DFT results

Compound; Symmetry; Theory; Largest local moment [Bohr magnetons]; Saturation magnetization [T]; min(E_non-FM) − E_FM [meV per magnetic atom]
KMn₄NCl₆; Pma2; r2SCAN+U; 3.91; 0.00; -124